First-principles data

P-6m2 TaN(10-10) on Pmmn CrSBr(001) by r²SCAN+rVV10 with HSE06 band edges (remark: this method failed a lab check: a barrier's change between two metals on one substrate) -> electron Schottky barrier 0.41 eV, hole Schottky barrier 1.32 eV
Ta2Si/ZnO(10-10) by r²SCAN with HSE06 band edges (remark: this method failed its lab check) -> electron Schottky barrier -0.32 eV, hole Schottky barrier 2.82 eV
NiAl(110)/antifluorite-structured Li2O(111) by r²SCAN+rVV10 with HSE06 band edges -> electron Schottky barrier 5.37 eV
LaSn3/H-terminated diamond(110) by r²SCAN with HSE06 band edges (remark: this method failed its lab check) -> electron Schottky barrier 4.85 eV, hole Schottky barrier 0.45 eV